Simulation summary

RPBE ΔSCF on r²SCAN+rVV10 geometries predicts that a surface Ru atom (bonded to 2 H and 9 Ru; level with the adsorbate-free surface's top heavy atom; one of 3 alike) beside reacted 1,3-dimethylimidazol-2-ylidene (turned into C5H9N2 (with H from the slab, with no bond to the surface)) on H_fcc/Ru(0001) at θ_H = 1 (adsorbed at an areal density of 0.99/nm²) (remark: its lab check passed, but had no case like this; other products may be lower) has a core-level Ru 3d5/2 binding energy (from the Fermi level, calibrated to one measured line) of 279.74 eV and a core-level Ru 3d5/2 binding-energy shift (relative to the substrate's own line) of -0.26 eV.

r²SCAN ΔSCF on r²SCAN+rVV10 geometries gives a surface Ru atom (bonded to 6 Al and 4 Ru, and to 2 Br of the adsorbate; 0.3 Å above the adsorbate-free surface's top heavy atom) beside reacted SiBr4 (split into BrSi (on Ru), 2 × Br (on Al and Ru) and Br (on Ru)) on bare RuAl(110) surface (adsorbed at an areal density of 1.00/nm²) (remark: its lab check passed, but had no case like this; its calibration, in a metal, may not carry over; other products may be lower) a core-level Ru 3d5/2 binding energy (from the Fermi level, calibrated to one measured line) of 278.92 eV.